Computed values

With HSE06, we obtain for YScNb3C4 [Cm] (remark: doubtful: it includes the strain energy of another functional's geometry) a ΔH<sub>mix</sub> relative to Sc<sub>2</sub>Nb<sub>3</sub>C<sub>4</sub> (C2/m) and Y<sub>2</sub>Nb<sub>3</sub>C<sub>4</sub> (C2/m) of 11.79 meV per atom.